Computed values

r²SCAN run on Al substituting for Zr in a stack of amorphous ZrO2 sandwiched between TiN(001) electrodes, with 5.2 nm⁻² of excess O, mixed N/O site (1 N, 6 O), 2.5 Å from the electrode's outermost plane at interface 1, 8.6×10¹³ cm⁻² (remark: one site in one model; includes a wider rearrangement of the stack; not checked against measurements) finished: E_form at the electrode's E_F, chemical potentials from fcc Al and hcp Zr = 2.22 eV